Calculated properties

1. Hf4AlGe (space group P4/mcc, no. 124): r²SCAN nearest neighbours (Al–Al) 2.64 Å, nearest neighbours (Ge–Ge) 2.64 Å, nearest neighbours (Hf–Ge) 2.84 Å
2. Ti2ICl3 (space group Pmn21): r2SCAN+U+rVV10 nearest neighbours (Ti–Cl) 2.57 Å, nearest neighbours (Ti–I) 2.89 Å
3. Sr2Mg3ZnSn4 (space group P-4m2, no. 115): r²SCAN nearest neighbours (Mg–Sn) 2.75 Å, nearest neighbours (Zn–Sn) 2.86 Å, nearest neighbours (Sr–Sn) 3.60 Å
4. Ag2Zn5Ga5 (space group C2/m): r²SCAN nearest neighbours (Ag–Zn) 2.65 Å, nearest neighbours (Zn–Ga) 2.65 Å, nearest neighbours (Zn–Zn) 2.65 Å, nearest neighbours (Ag–Ga) 2.66 Å
5. Sr13Al6Ge8O (space group C2/m, no. 12): r²SCAN nearest neighbours (Sr–O) 2.42 Å, nearest neighbours (Al–Ge) 2.50 Å, nearest neighbours (Sr–Ge) 3.24 Å, nearest neighbours (Sr–Al) 3.29 Å
6. Y3ZnGa (space group Cmcm, no. 63): r²SCAN nearest neighbours (Y–Zn) 3.06 Å, nearest neighbours (Y–Ga) 3.07 Å
7. Ba4Au5Ge3 (space group Cm, no. 8): r²SCAN nearest neighbours (Au–Ge) 2.57 Å, nearest neighbours (Au–Au) 2.84 Å, nearest neighbours (Ba–Au) 3.24 Å
8. BaIrAuSb2 (space group P4/nmm): r2SCAN+rVV10 nearest neighbours (Ir–Sb) 2.61 Å, nearest neighbours (Au–Sb) 2.85 Å, nearest neighbours (Ba–Sb) 3.55 Å
9. LaZrGe (space group I4/mmm, no. 139): r²SCAN nearest neighbours (Zr–Ge) 2.93 Å, nearest neighbours (La–Ge) 3.20 Å
10. Na2YMoF8 (space group P2/m, no. 10): r2SCAN+U nearest neighbours (Mo–F) 2.05 Å, nearest neighbours (Y–F) 2.23 Å, nearest neighbours (Na–F) 2.27 Å
11. Cs2MgNiCl6 (space group P-3m1, no. 164): r2SCAN+U+rVV10 nearest neighbours (Ni–Cl) 2.43 Å, nearest neighbours (Mg–Cl) 2.48 Å, nearest neighbours (Cs–Cl) 3.58 Å
12. Ba2Pt3AuSb4 (space group P-4m2, no. 115): r2SCAN+rVV10 nearest neighbours (Pt–Sb) 2.68 Å, nearest neighbours (Au–Sb) 2.77 Å, nearest neighbours (Ba–Pt) 3.54 Å
13. Ag2Cu2F7 (space group Fd-3m, no. 227): r²SCAN nearest neighbours (Cu–F) 1.96 Å, nearest neighbours (Ag–F) 2.24 Å
14. TaNbZn (space group Cmme, no. 67): r²SCAN nearest neighbours (Zn–Zn) 2.62 Å, nearest neighbours (Nb–Nb) 2.78 Å, nearest neighbours (Ta–Ta) 2.78 Å
15. Ba2MnO4 (space group I4/mmm): r2SCAN+U nearest neighbours (Mn–O) 1.92 Å, nearest neighbours (Ba–O) 2.74 Å
16. Nb3AlN (space group Cmcm): r²SCAN nearest neighbours (Nb–N) 2.16 Å, nearest neighbours (Nb–Al) 2.70 Å
17. PuCoBC (space group P4/nmm, no. 129): r²SCAN nearest neighbours (B–C) 1.58 Å, nearest neighbours (Co–B) 2.06 Å, nearest neighbours (Pu–C) 2.38 Å
18. TaV2Sn (space group Ama2, no. 40): r²SCAN nearest neighbours (V–V) 2.53 Å, nearest neighbours (Ta–V) 2.54 Å, nearest neighbours (V–Sn) 2.81 Å
19. LiTlPbCl6 (space group P-31c): r2SCAN+rVV10 nearest neighbours (Li–Cl) 2.55 Å, nearest neighbours (Tl–Cl) 2.60 Å, nearest neighbours (Pb–Cl) 2.89 Å
20. Cu2F5 (space group P-1, no. 2): r²SCAN nearest neighbours (Cu–F) 1.79 Å
21. PbUHfS6 (space group P-31c): r2SCAN+rVV10 nearest neighbours (Hf–S) 2.53 Å, nearest neighbours (U–S) 2.55 Å, nearest neighbours (Pb–S) 2.92 Å
22. KMnCrCl5 (space group C2/c, no. 15): r2SCAN+U+rVV10 nearest neighbours (Mn–Cl) 2.36 Å, nearest neighbours (Cr–Cl) 2.38 Å, nearest neighbours (K–Cl) 3.08 Å
23. MoGaAl (space group P1): r²SCAN nearest neighbours (Ga–Al) 2.58 Å, nearest neighbours (Mo–Al) 2.63 Å, nearest neighbours (Mo–Ga) 2.64 Å
24. LiPu2S3 (space group Immm): r²SCAN nearest neighbours (Li–S) 2.81 Å, nearest neighbours (Pu–S) 2.81 Å